Compound, Space group, System, Theory, Remark, Result
monoclinic HfO2, -, "Rh incorporated on the Hf sublattice, charge -2, spin 1/2, about C1 symmetry, nucleus: O with 3 Hf at 2.08 to 2.14 Å, 2.54 Å from the atom with the most spin", DD-PBE0 on HSE06 geometries, "the sign means little, as η is near 1", quadrupole coupling eQVzz/h of ¹⁷O -0.73 MHz
α-Al2O3, R-3c, "Ag on Al's site, charge -1, spin 1/2, about C1 symmetry, nucleus: O with 3 Al at 1.83 to 1.97 Å and 1 Ag at 2.17 Å, 2.17 Å from the atom with the most spin", r2SCAN on HSE06 geometries, -, quadrupole coupling eQVzz/h of ¹⁷O 2.20 MHz; net spin on the atom (in its Voronoi cell) 0.142 electrons